Simulation summary

Formula	Symmetry	Case	Theory	Remark	Result
low quartz (SiO₂)	-	tin replacing silicon complexed with phosphorus replacing silicon, charge +1, atom: Sn with 4 O at 1.90 to 1.98 Å, part of the defect	r²SCAN ΔSCF	such values missed their lab check, which had only other elements	Sn 3d XPS chemical shift vs. Sn on the Si site (q = 0) 1.24 eV; Sn 3d initial-state CLS vs. Sn_Si (q = 0) 1.26 eV; final-state screening term in ΔEB(Sn 3d) relative to Sn_Si(q = 0) -0.02 eV
diamond cubic Si	-	copper at an interstitial site complexed with tin on a lattice site, charge +1, atom: Sn with 4 Si at 2.53 to 2.59 Å and 1 Cu at 2.77 Å, part of the defect	r²SCAN ΔSCF	such values missed their lab check, which had only other elements; one k-point can split like atoms by about 0.3 eV	Sn 3d XPS chemical shift vs. Sn on the Si site (q = 0) 0.43 eV; Sn 3d initial-state CLS vs. Sn_Si (q = 0) 0.46 eV; final-state screening term in ΔEB(Sn 3d) relative to Sn_Si(q = 0) -0.03 eV
m-HfO₂	-	hydrogen at an interstitial site complexed with tin replacing hafnium, charge -1, atom: Sn with 7 O at 2.01 to 2.40 Å, part of the defect	HSE06 ΔSCF on r²SCAN geometries	such values missed their lab check, which had only other elements	Sn 3d XPS chemical shift vs. Sn on the Hf site (q = 0) -0.35 eV
tetragonal rutile SnO₂	-	hydrogen at an interstitial site complexed with a vacant tin site, charge -3, atom: Sn with 6 O at 1.95 to 2.16 Å, 3.1 Å from the defect	HSE06 ΔSCF on r²SCAN geometries	such values missed their lab check, which had only other elements	Sn 3d core-level binding energy shift from the defect-free crystal -1.66 eV
InGaZnO₄ (indium gallium zinc oxide)	P2/m, monoclinic	tin replacing gallium complexed with magnesium replacing zinc, Ga and Zn ordered in rows, charge +1, atom: Sn with 5 O at 1.97 to 2.12 Å, part of the defect	PBEsol ΔSCF on r²SCAN geometries	such values missed their lab check, which had only other elements	Sn 3d XPS chemical shift vs. Sn on the Ga site (q = +1) 0.01 eV